First-principles data

Task: estimate the r2SCAN result for double perovskite NaLa₂OsO₆.
Answer: density 7.24 g/cc, energy above the convex hull of competing phases -37 meV/atom and energy of cohesion 6.06 eV atom⁻¹